## monoclinic ZrO2 [P2_1/c], Sc_Zr-Ga_Zr associate, charge -1, spin 1/2, about C1 symmetry, nucleus: Zr with 7 O at 2.05 to 2.28 Å, 2.28 Å from the atom with the most spin
DD-PBE0 on HSE06 geometries results
remark: this charge is never the stable one; the isotropic part lacks core polarization
⁹¹Zr anisotropic hyperfine coupling constant b (A∥ = a + 2b): 0.57 MHz

## HfZrO4 [Pc], V_O-Ga_Hf associate, polar orthorhombic phase, Hf and Zr in alternate (001) planes, charge -2, spin 1/2, on the O site with 2 Hf and 1 Zr at a mean 2.11 Å, about C1 symmetry, nucleus: Zr with 7 O at 2.05 to 2.30 Å, with the most spin
HSE06 results
remark: hardly checked against measurements for such a metal; the orbital term is left out, and may be large; the isotropic part lacks core polarization
⁹¹Zr anisotropic hyperfine coupling constant b (A∥ = a + 2b): -12.6 MHz

## sapphire (Al2O3), Zr_Al-La_Al associate, charge -1, spin 1, about C1 symmetry, nucleus: Zr with 6 O at 2.08 to 2.24 Å, part of the defect and with the most spin
HSE06 results
remark: hardly checked against measurements for such a metal; the orbital term is left out, and may be large; the isotropic part lacks core polarization
⁹¹Zr anisotropic hyperfine coupling constant b (A∥ = a + 2b): -12.4 MHz

## zircon-type ZrSiO4, V_O-N_O associate, charge 0, spin 1/2, about Cs symmetry, nucleus: Zr with 1 N at 2.11 Å and 7 O at 2.14 to 2.34 Å, 3.55 Å from the atom with the most spin
r2SCAN on HSE06 geometries results
remark: this charge is never the stable one; the isotropic part lacks core polarization; in a test radical the isotropic part was over 25% off the all-electron value
⁹¹Zr anisotropic hyperfine coupling constant b (A∥ = a + 2b): -4.21 MHz

## cubic Y2O3 [Ia-3], O_i-Zr_Y associate, charge 0, spin 1/2, on the Y site with 6 O at a mean 2.28 Å, about C1 symmetry, nucleus: Zr with 7 O at 2.12 to 2.25 Å, part of the defect, 2.12 Å from the atom with the most spin
HSE06 results
remark: this charge is never the stable one; the isotropic part lacks core polarization
⁹¹Zr anisotropic hyperfine coupling constant b (A∥ = a + 2b): 0.68 MHz

## HfO2 [Pca21], Si on Hf's site next to Zr on Hf's site, charge -1, spin 1/2, about C1 symmetry, nucleus: Zr with 7 O at 2.06 to 2.26 Å, part of the defect, 3.26 Å from the atom with the most spin
PBEsol on HSE06 geometries results
remark: the electron may be partly the host's own; the isotropic part lacks core polarization
⁹¹Zr anisotropic hyperfine coupling constant b (A∥ = a + 2b): 0.23 MHz